First-principles data

Formula & Space group & Case & Theory & Remark & Result \\
\hline
double perovskite NbInBa2O6 & - & (100)-oriented surface, terminated by InNbO4 over O, from the bulk band edges & DFT (r2SCAN) & - & VBM depth below vacuum 6.2 eV \\
CdMgO2 & Cm, no. 8 & substitutional Pr on the Cd site (PrCd), site at 0.51 0 0.51, multiplicity 2, Wyckoff letter a & hybrid DFT (HSE06) & 4f levels left out & (1+/0) thermodynamic transition level above the valence band edge 2.36 eV; (1+/0) thermodynamic transition level below the conduction band edge 0.06 eV \\
GaN & - & diffusion of the In_Ga-Vac_Ga complex, -3 charge state & hybrid DFT (HSE06) & - & E_mig within the (0 0 1) plane 2.20 eV; energy of the highest-lying transition state in which the impurity atom moves 1.43 eV \\
InSe2H & Pc, no. 7 & - & r²SCAN+rVV10 & - & E_f -0.4 eV per atom \\
NbSeCl3 & P2/c & S on Cl's site, site 4g at 0.25 0.05 0.8 & hybrid DFT (HSE06) & - & (0/1-) thermodynamic transition level above the valence band edge 0.91 eV; (0/1-) thermodynamic transition level below the conduction band edge 0.90 eV \\
TaC & Fm-3m, no. 225 & diffusion of the Cu_Ta-Vac_Ta complex, rock-salt & DFT (r2SCAN) & - & three-dimensional migration energy 4.06 eV; energy of the highest-lying transition state in which the impurity atom moves 0.22 eV \\
BaMg2P2O8 & R-3, no. 148 & (01-12)-oriented surface, terminated by O over Mg, O and O, from the bulk band edges & hybrid DFT (HSE06) & - & electron affinity 0.0 eV \\
Mg2GaPN4 & Pmn21 & Ga on N's site, site 4b at 0.22 0.81 0.09 & r²SCAN with HSE06 band edges & further charges may be stable & (2+/1+) thermodynamic transition level above the valence band edge 1.46 eV; (2+/1+) thermodynamic transition level below the conduction band edge 2.59 eV; (1+/0) thermodynamic transition level above the valence band edge 2.33 eV; (1+/0) thermodynamic transition level below the conduction band edge 1.72 eV; (0/1-) thermodynamic transition level above the valence band edge 2.94 eV; (0/1-) thermodynamic transition level below the conduction band edge 1.11 eV \\
AuNa2Sb & Cmcm, no. 63 & H at an interstitial site (H_i) & hybrid DFT (HSE06) & - & (1+/0) thermodynamic transition level above the valence band edge 0.67 eV; (1+/0) thermodynamic transition level below the conduction band edge 0.00 eV \\
ZnYAsO & P4/nmm, no. 129 & substitutional Al on the Zn site (AlZn), growth conditions giving the lowest defect formation energy & r²SCAN with HSE06 band edges & further charges may be stable & defect formation energy at the valence band maximum (q = +1) 0.91 eV; defect formation energy at the valence band maximum (q = -1) 4.29 eV \\
Ba2Si5N8 & Pmn21 & (001) surface, ending in Si over BaN2 & DFT (r2SCAN) & - & vacuum work function 2.9 eV \\
calcium titanate-type Al2MgO4 & - & native O interstitial (O_i) & r²SCAN with HSE06 band edges & further charges may be stable & number of unpaired electrons in the 0 charge state 0.00; number of unpaired electrons in the -1 charge state 1; number of unpaired electrons in the -2 charge state 0.00 \\
Si & - & diffusion of the As_Si-Vac_Si complex, neutral, unpaired electrons: 1 & DFT (r2SCAN) & - & three-dimensional migration energy 1.13 eV; energy of the highest-lying transition state in which the impurity atom moves 1.09 eV \\
Hg4BeSe5 & I-4 & Br on Se's site, site 2c at 0 0.5 0.25, in the growth that favours it most & r²SCAN+rVV10 with HSE06 band edges & - & defect formation energy at the valence band maximum (q = +1) -0.49 eV; defect formation energy at the valence band maximum (q = 0) 0.12 eV \\
SnRb2Te5 & I4/mcm, no. 140 & (110)-oriented surface, terminated by a half-occupied layer of Rb over Te & r²SCAN+rVV10 & - & height of occupied surface states above the valence-band maximum (VBM) 0.10 eV; directionally averaged tensile surface stress 0.0 N/m \\
vacancy-ordered double perovskite PtCs2Cl6 & - & (110)-oriented surface, terminated by 2 Cl over Cs2PtCl2 & r²SCAN+rVV10 & - & surface formation energy 0.2 J/m^2 \\